DFT results

At the GGA-PBE level, Cr2PAs (space group #31) (under uniaxial strain of +3% in the [010] direction, other dimensions fixed) shows an average nearest-neighbour interatomic distance of 2.357 Å, a minimum first-shell distance around P of 2.312 Å and a d_max from P to its first coordination shell of 2.851 Å.

According to GGA-PBE, Ru2NbSrSi2 (space group #99) (keeping the SrHfRu2Si2 lattice) has an average nearest-neighbour interatomic distance of 2.611 Å and an average distance from the Nb site to its 9 nearest neighbors of 2.817 Å.

At the PBE+D3(BJ) level, tantalum diselenide (space group #194) (+1.5% (0001) biaxial strain, out-of-plane dimension fixed) shows an average nearest-neighbour interatomic distance of 2.608 Å, a minimum first-shell distance around Se of 2.608 Å and a d_max from Se to its first coordination shell of 2.608 Å.

According to GGA-PBEsol, lanthanum disilicate (space group #36) (keeping the La2Ti2O7 lattice) has an average nearest-neighbour interatomic distance of 1.865 Å and an average distance from the Si site to its first coordination shell of 1.883 Å.